Within r2SCAN meta-GGA, Sc₃CoZn₂ (110) (P4/mmm) (9.0 Å thick layer) is found to have a surface energy of 1.53 J/m2.

Within Stillinger-Weber (force field), ZnSe (112̄0) (R3m) (10.0 Å thick layer) is found to have a surface energy of 0.95 J/m2. Experimentally, ZnSe (F-43m) has a surface energy of 0.6 J/m² ((110) face, fracture energy, fracture experiments).

The (11-20) surface of LaYCu2Si2 (P-3m1) (4.1 Å film) was studied in r2SCAN+D3(BJ)-ATM (remark: doubtful: the cells may differ in a second way, such as a distortion that only some of them made, so their differences needn't come from the stated change), where its surface energy equals 1.58 J/m2.

Cs₃PtO₄ (100) (I4/mmm) (13.5 Å thick layer) was studied in HSE06 hybrid DFT (remark: doubtful: it includes the strain energy of another functional's geometry), where its surface energy equals 0.30 J/m2.

ScNiCu (110) (I4mm) (4.5 Å thick layer) was studied in HSE06 hybrid DFT (remark: doubtful: it includes the strain energy of another functional's geometry), where its surface energy equals 1.20 J/m2.

Within DFT (PBEsol), ScPt₅Zn₄ (101) (P4/mmm) (11.4 Å thick layer) is found to have a surface energy of 1.89 J/m2.

Mo₂RuTe₄ (001) (P1̄) (14.1 Å thick layer) was studied in r2SCAN meta-GGA, where its surface energy equals 0.24 J/m2.

Ca₂NH (112̄0) (R3̄m) (7.1 Å thick layer) was studied in r2SCAN+rVV10, where its surface energy equals 1.36 J/m2.

InGaNAs (112̄0) (R3m) (7.4 Å thick layer) was studied in r2SCAN meta-GGA, where its surface energy equals 0.27 J/m2.

Within r2SCAN meta-GGA, Pd₄Cu₃Ga₂ (101̄0) (P3̄m1) (3.6 Å thick layer) is found to have a surface energy of 1.61 J/m2.

The (100) surface of Rb2CdSnTe4 (I-42m) (13.1 Å film) was studied in r2SCAN meta-GGA, where its surface energy equals 0.20 J/m2.

Within PET-OMat-S+D3(BJ) (machine-learned potential), SrPtH₄ (001) (Immm) (14.0 Å thick layer) is found to have a surface energy of 0.45 J/m2.

Within r2SCAN+D3(BJ), the (11-20) surface of Cu3Al4 (R-3m) (4.2 Å film) is found to have a surface energy of 1.64 J/m2.

Within r2SCAN meta-GGA, V₂O₃ (100) (C2/m) (5.0 Å thick layer) is found to have a surface energy of 1.08 J/m2.

Within DFT (PBEsol), the (100) surface of BaPd2SnSb (P4/nmm) (9.3 Å film) is found to have a surface energy of 0.83 J/m2.

The (10-10) surface of Ni3Cu5In4 (P-3m1) (3.7 Å film) was studied in PET-OMat-S (machine-learned potential), where its surface energy equals 1.05 J/m2.

Within PET-OMat-S (machine-learned potential), Rh₂Pt₅ (001) (C2/m) (18.2 Å thick layer) is found to have a surface energy of 2.09 J/m2.

Within SOGGA, CuAl₂Se₄ (101) (I4̄2m) (14.3 Å thick layer) is found to have a surface energy of 0.64 J/m2.

Within r2SCAN meta-GGA, the (010) surface of Ga2Si2O7 (P21/c) (14.1 Å film) is found to have a surface energy of 1.22 J/m2.

CrCoB (110) (Fmmm) (5.3 Å thick layer) was studied in SevenNet-l3i5 (machine-learned potential), where its surface energy equals 3.18 J/m2.

Ag₃Cu (112̄0) (R3̄m) (12.7 Å thick layer) was studied in HSE06 hybrid DFT (remark: doubtful: it includes the strain energy of another functional's geometry), where its surface energy equals 0.91 J/m2.

Within HSE06 hybrid DFT, the (100) surface of Hf2WIrO8 (Cmm2) (10.2 Å film) (remark: doubtful: it includes the strain energy of another functional's geometry) is found to have a surface energy of 1.86 J/m2.

Y₆GaSn₂ (101̄0) (P6̄2m) (21.3 Å thick layer) was studied in r2SCAN+SOC (remark: doubtful: it includes the strain energy of another functional's geometry), where its surface energy equals 1.04 J/m2.

Ba₃AlN₃ (112̄0) (P6₃/m) (8.0 Å thick layer) was studied in PET-OMat-S (machine-learned potential), where its surface energy equals 0.74 J/m2.

Within MACE-MPA-0 (machine-learned potential), the (010) surface of CeY3S6 (P21/m) (7.8 Å film) is found to have a surface energy of 0.71 J/m2.

The (010) surface of Ca2RuSi2 (C2/m) (6.4 Å film) was studied in HSE06 hybrid DFT (remark: doubtful: it includes the strain energy of another functional's geometry), where its surface energy equals 1.27 J/m2.

CaO₂ (001) (Immm) (11.4 Å thick layer) was studied in r2SCAN meta-GGA, where its surface energy equals 0.84 J/m2.

Within DFT-LDA, the (100) surface of ZnO (Pnma) (19.8 Å film) (remark: doubtful: it includes the strain energy of another functional's geometry) is found to have a surface energy of 0.85 J/m2.

Within r2SCAN+SOC, Y₅AuTe₄ (001) (I4/m) (6.1 Å thick layer) (remark: doubtful: it includes the strain energy of another functional's geometry) is found to have a surface energy of 0.54 J/m2.

Within DFT (PBEsol), Mn₂CoNi (100) (I4̄m2) (3.5 Å thick layer) is found to have a surface energy of 2.79 J/m2.

Within HSE06 hybrid DFT, La₂Sc₂Ge₂N (100) (I4/mmm) (4.4 Å thick layer) (remark: doubtful: it includes the strain energy of another functional's geometry) is found to have a surface energy of 1.28 J/m2.

Within HISS, the (100) surface of PtNi2Cu5 (I4/mmm) (3.6 Å film) (remark: doubtful: it includes the strain energy of another functional's geometry) is found to have a surface energy of 1.14 J/m2.